DFT results

crystal  symmetry  system  method  distance from the Sr atom to its nearest neighbour, As (charge +1) [Å]  displacement of the Sr atom from the lattice site (charge +1) [Å]  distance from the Sr atom to its nearest neighbour, As (charge 0) [Å]  displacement of the Sr atom from the lattice site (charge 0) [Å]  distance from the Sr atom to its nearest neighbour, As (charge -1) [Å]  displacement of the Sr atom from the lattice site (charge -1) [Å]
CuAu-ordered GaAlAs2  P-4m2  Sr on Ga's site, an ordered alloy  HSE06  2.90  0.76  2.86  0.47  2.87  0.45